Task: estimate the DFT-HSE06 result for InTmGd (space group P63/mmc, #194).
Answer: computed E_gap 0.00 eV

Q: What does DD-RSH-CAM give for Al3RhS6 (space group R-3, #148) (uniaxial strain ε = -0.8% along [0001])?
A: The computed E_gap is 1.97 eV.

Q: What does SOGGA11 give for ordered Sn0.5Ge0.5C (space group Cmmm, #65)?
A: The computed E_gap is 1.48 eV.

Task: estimate the DFT-HSE06 result for PdTa (space group P4/nmm, #129).
Answer: computed E_gap 0.00 eV